Computed values

| Compound | Case | Theory | Shortest Ir–Te separation, defect charge 0 [angstrom] | off-center displacement of Ir (charge state 0) [angstrom] |
|---|---|---|---|---|
| tellurantimony (Sb2Te3) | substitutional iridium impurity at the antimony site | DD-RSH-CAM | 2.67 | 0.32 |